First-principles data

compound & space group & method & result \\
\hline
Ga4K2O7 & P-31m & r2SCAN+rVV10 & shallow-donor binding energy in the hydrogenic effective-mass approximation 55.4 meV; donor Bohr radius 12.8 Å; static relative permittivity εr screening a point charge 10.2 \\
SSeZn2 & P-4m2 & DFT (r2SCAN) & shallow-donor binding energy in the hydrogenic effective-mass approximation 29.1 meV; donor Bohr radius 27.3 Å; static relative permittivity εr screening a point charge 9.0 \\
AlLi5O8Si2 & P2_1 & DFT (r2SCAN) & shallow-donor binding energy in the hydrogenic effective-mass approximation 284.8 meV; donor Bohr radius 4.4 Å; static relative permittivity εr screening a point charge 6.1 \\
KAlTe2 & I4/mcm & r2SCAN+rVV10 & shallow-donor binding energy in the hydrogenic effective-mass approximation 74.2 meV; donor Bohr radius 11.6 Å; static relative permittivity εr screening a point charge 8.5 \\
pyrochlore Ho2O7Ti2 & - & DFT (r2SCAN) & shallow-donor binding energy in the hydrogenic effective-mass approximation 0.57 meV; donor Bohr radius 61.4 Å \\
BeHgSe2 & I-42d & r2SCAN+rVV10 & shallow-donor binding energy in the hydrogenic effective-mass approximation 9.8 meV; donor Bohr radius 48.8 Å; static relative permittivity εr screening a point charge 14.9 \\
Mg2S3Zn & Cc & DFT (r2SCAN) & shallow-donor binding energy in the hydrogenic effective-mass approximation 81.7 meV; donor Bohr radius 12.7 Å; static relative permittivity εr screening a point charge 7.0 \\
rock-salt MgS & Fm-3m & DFT (PBEsol) & shallow-donor binding energy in the hydrogenic effective-mass approximation 26.2 meV; donor Bohr radius 18.3 Å; static relative permittivity εr screening a point charge 14.8 \\